Computed values

Na2Cd3Se4 (space group P-43m) | PBE+D3(BJ) | mean electron effective mass 0.12 m_e
Rb2SiBrI5 (space group I4mm) | r²SCAN | mean electron effective mass 0.31 m_e
CaZnO2 (space group P-6m2) | GGA-PBEsol | mean electron effective mass 0.20 m_e
Ti2SnO6 (space group C2) | r²SCAN | mean electron effective mass 1.87 m_e
Rb3CsCl3I (space group Pm-3m), +1% uniaxial strain along [110] | GGA-PBE | mean electron effective mass 0.41 m_e
SrPbTiSnO6 (space group Pmm2), -3% biaxial strain in the (001) plane | DFT-LDA (remark: doubtful) | mean electron effective mass 2.30 m_e
AlInGa2O6 (space group P-3m1) | GGA-PBEsol | mean electron effective mass 0.24 m_e
BeCd2ZnSe4 (space group Pm) | revPBE | mean electron effective mass 0.11 m_e
SrPbTi2O6 (space group P4/mmm) | rSCAN (remark: doubtful) | mean electron effective mass 0.66 m_e
GaS (space group R3m), +3.6% uniaxial strain along [0001] | PBEsol+D3(BJ) | mean electron effective mass 0.44 m_e
Pb2HfZrO6 (space group I4mm), +2% biaxial strain in the (110) plane, other dimensions held | r²SCAN | mean electron effective mass 0.34 m_e
Li2Nb4O11 (space group C2/m), at 9 GPa | rev-vdW-DF2 (remark: doubtful) | mean electron effective mass 1.10 m_e
Na2CO3 (space group C2/m) | GGA-PBEsol | mean electron effective mass 0.61 m_e
Li4CaSe2I2 (space group P4/mmm) | PBE+D3 | mean electron effective mass 0.57 m_e
ordered In0.8Al0.2N (space group R-3m) | GGA-PBE | mean electron effective mass 0.09 m_e
Sr2HfTiO6 (space group I4/m) | GGA-PBEsol (remark: doubtful) | mean electron effective mass 0.77 m_e